Calculated properties

Task: estimate the HSE06 on r2SCAN geometries result for an O atom (bonded to 1 In and 2 Ga; 3.06 Å from the defect) at an O vacancy (charge +2; the missing O was bonded to 1 Ga and 2 Zn; nearest metals Zn at 2.3 Å, Ga at 2.3 Å, Ga at 3.0 Å, Zn at 3.2 Å and Ga at 3.8 Å) in amorphous InGaZnO4 of low density (5.53 g/cm³) (remark: such values missed their lab check; a learned potential made the glass; includes a lasting rearrangement of the glass).
Answer: quadrupole coupling C_Q of ¹⁷O 5.52 MHz